DFT results

| Crystal | Space group | Theory | Result |
|---|---|---|---|
| C11H11ClO3 | P21, no. 4 | r2SCAN+rVV10 | n(C 2p) per atom summed over filled states 2.7; centre of gravity of the occupied C 2p states with respect to the top of the valence band -5.49 eV; n(H 1s) per atom summed over filled states 0.6; centre of gravity of the occupied H 1s states with respect to the top of the valence band -6.11 eV; n(O 2p) per atom summed over filled states 4.2; centre of gravity of the occupied O 2p states with respect to the top of the valence band -5.42 eV |
| RbCaCoCl5 | C2/c, no. 15 | r2SCAN+U+rVV10 | Bader volume averaged over Rb sites 28.6 Å³; Bader volume averaged over Ca sites 13.1 Å³; Bader volume averaged over Co sites 13.1 Å³; Bader volume averaged over Cl sites 35.2 Å³ |
| KCaBeF5 | C2/c, no. 15 | r2SCAN shifted to the HSE06 gap | zero-frequency electronic refractive index 1.37; optical permittivity ε_opt 1.87; index of refraction at 589 nm 1.37; Δn (long-wavelength limit) 0.013; birefringence (λ = 589 nm) 0.013; V-number 110 |
| C10H12MnN2O8S2 | P21/c | r2SCAN+rVV10 | n(N 2p) per atom summed over filled states 3.3; centre of gravity of the occupied N 2p states with respect to the top of the valence band -5.21 eV; n(H 1s) per atom summed over filled states 0.5; centre of gravity of the occupied H 1s states with respect to the top of the valence band -7.34 eV; n(Mn 3d) per atom summed over filled states 5.2; centre of gravity of the occupied Mn 3d states with respect to the top of the valence band -1.80 eV |
| Zr2NiSi2 | C2/m, no. 12 | DFT (r2SCAN) | Zr 4d projected DOS at the Fermi level (states/eV per Zr atom) 1.03; Ni 3d projected DOS at the Fermi level (states/eV per Ni atom) 0.55; Si 3p projected DOS at the Fermi level (states/eV per Si atom) 0.16 |
| LaRhZn2 | Pmmn, no. 59 | DFT (r2SCAN) | imaginary dielectric function ε_2 (interband only) at 0.5 eV 81; imaginary dielectric function ε_2 (interband only) at 0.75 eV 59; imaginary dielectric function ε_2 (interband only) at 1 eV 40; imaginary dielectric function ε_2 (interband only) at 1.25 eV 28; imaginary dielectric function ε_2 (interband only) at 1.5 eV 20; imaginary dielectric function ε_2 (interband only) at 2 eV 19 |
| Sc2TiN3 | I4/mmm, no. 139 | DFT (r2SCAN) | L* value 52; a* coordinate in CIELAB color space -8; CIE 1976 b* coordinate -9; C* (CIELAB color) 13 |
| ordered Sn0.5Ge0.5F3 | Fm-3m, no. 225 | r2SCAN with spin–orbit coupling | energy separation of the spin-split valence bands 0.00 meV; valence-band spin-splitting strength α_v 0.00 eV Å; energy separation of the spin-split conduction bands 0.00 meV; k-linear conduction-band spin-splitting coefficient 0.00 eV Å |